When Ag(Ni) in Al2CuNiPt2Ti2 (space group P-4m2) (1 in 4) is calculated with N12, the substitutional energy is 1.04 eV.
When Sn(Ga) in Cd2CuGaS4 (space group Cm) (1 in 4) is calculated with SevenNet-l3i5 (machine-learned potential), the substitutional energy is 0.94 eV.
We ran PBEsol+D3(BJ) on Ge(Ga) (site 2 of 2) in Ga3In4Sb7 (space group I-4m2) (1 in 6) (remark: doubtful: it includes the strain energy of another functional's geometry) and found that its substitutional energy is 0.86 eV.
We ran AM05 on In substituting for Mg in Mg3RhPd2Ga3 (space group P-62m) (1 in 9) (remark: doubtful: it includes the strain energy of another functional's geometry) and found that its substitutional energy is 0.33 eV.
When Ni(Co) in AgCoF4 (space group P2/m) (1 in 4) is calculated with hybrid DFT (HSE06) (remark: doubtful: it includes the strain energy of another functional's geometry), the substitutional energy is 1.26 eV.
We ran rVV10 on Sb(Se) (site 4 of 6) in Hf3S2Se6Ti (space group P3m1) (1 in 18) and found that its substitutional energy is 2.46 eV.
We ran hybrid DFT (HSE06) on Be substituting for Mg in MgPt3O6 (space group Cmmm) (1 in 4) and found that its substitutional energy is 2.13 eV.
When Ga(As) in luzonite AsCu3S4 (1 in 5) is calculated with hybrid DFT (HSE06), the substitutional energy is -0.65 eV.
When Ge(Si) (site 2 of 3) in beta′-Mg9Si5 (1 in 10) is calculated with AM05 (remark: doubtful: it includes the strain energy of another functional's geometry), the substitutional energy is -0.29 eV.
When In(Au) in Au2Nb (space group P6/mmm) (1 in 18) is calculated with DFT-PBEsol (remark: doubtful), the substitutional energy is 0.76 eV.
We ran vdW-DF2 on S substituting for O (6-fold site) in La2CuO4 (space group Cmce) (1 in 16) (remark: doubtful: it includes the strain energy of another functional's geometry) and found that its substitutional energy is 3.35 eV.
When P(Se) (site 2 of 4) in Mo4S6Se4Ta (space group Cm) (1 in 8) is calculated with rVV10, the substitutional energy is 1.10 eV.
We ran PET-MAD-S 1.6 (machine-learned potential) on As(Se) (site 2 of 5) in Se10Sn4Ta (space group P-3m1) (1 in 30) (remark: doubtful: it includes the strain energy of another functional's geometry) and found that its substitutional energy is 1.85 eV.
When Cd(In) (next to 1 In and 3 Se) in GaIn2Se3 (space group C2/m) (1 in 12) is calculated with PBEsol+D3(BJ) (remark: doubtful: it includes the strain energy of another functional's geometry), the substitutional energy is 1.01 eV.
When Pt(Ag) in AgCu6 (space group R-3) (1 in 4) is calculated with PET-OMat-S (machine-learned potential), the substitutional energy is -0.90 eV.
We ran MS-B86bl on Co(Ir) in IrMgNbNi (space group F-43m) (1 in 8) (remark: doubtful: it includes the strain energy of another functional's geometry) and found that its substitutional energy is 1.16 eV.
When Fe(In) in In2S3 (indium sulphide) (space group R-3c) (1 in 16) is calculated with PET-OMat-S (machine-learned potential), the substitutional energy is 1.39 eV.
We ran rev-vdW-DF2 on Mg(In) (6-fold site) in In3Pt2 (space group P-3m1) (1 in 18) (remark: doubtful: it includes the strain energy of another functional's geometry) and found that its substitutional energy is -0.82 eV.
We ran DFT (r2SCAN) on Mg(Li) (site 1 of 2) in Li2PbF6 (lithium hexafluoroplumbate(IV)) (space group R3) (1 in 8) and found that its substitutional energy is -2.01 eV.
We ran SG4 on Hf substituting for Zr in ScZr2Al (space group P4/mmm) (1 in 16) (remark: doubtful: it includes the strain energy of another functional's geometry) and found that its substitutional energy is 0.14 eV.
We ran hybrid DFT (HSE06) on Ge(Al) in AlPtRh2 (space group I-4m2) (1 in 8) and found that its substitutional energy is 1.29 eV.
We ran DFT (LDA) on Mn(Ge) (site 2 of 2) in α-germanium(IV) nitride (1 in 12) (remark: doubtful: it includes the strain energy of another functional's geometry) and found that its substitutional energy is 1.41 eV.
When Sc(Zn) in ilmenite-type zinc metagermanate (1 in 8) is calculated with DFT-PBEsol, the substitutional energy is -3.44 eV.
We ran DFT-PBEsol on Se(Sb) (site 4 of 7) in AlGa5InSb7 (space group Cm) (1 in 21) (remark: doubtful) and found that its substitutional energy is -0.16 eV.
We ran r2SCAN+rVV10 on Zn(Al) in AlO6Sc2V (space group R3) (1 in 4) and found that its substitutional energy is 3.80 eV.
When Hf(In) (site 2 of 3) in In2Pt3 (space group P6_3/mmc) (1 in 16) is calculated with r2SCAN+SOC (remark: doubtful: it includes the strain energy of another functional's geometry), the substitutional energy is -1.14 eV.
We ran hybrid DFT (HSE06) on Sn(Ge) in GeHf2Sb (space group P6_3/mmc) (1 in 8) and found that its substitutional energy is 1.31 eV.
When Bi(Sn) (site 1 of 2) in Ge3N8SiSn2 (space group Pm) (1 in 4) is calculated with vdW-DF-C09 (remark: doubtful: it includes the strain energy of another functional's geometry), the substitutional energy is 3.11 eV.
When Al(Cd) (site 3 of 3) in CdPbS2 (space group P1) (1 in 6) is calculated with DFT-PBEsol, the substitutional energy is -0.24 eV.
We ran DFT (r2SCAN) on Zr(Sr) in beta-strontium disilicide (space group I4_1/amd) (1 in 10) and found that its substitutional energy is 0.83 eV.
When O(P) in BaCu5P2Pd (space group P4/mmm) (1 in 8) is calculated with DFT-PBEsol (remark: doubtful), the substitutional energy is -0.36 eV.
When Ni(Al) in Ag7Al (space group P4/mmm) (1 in 4) is calculated with DFT (r2SCAN) (remark: doubtful), the substitutional energy is 0.89 eV.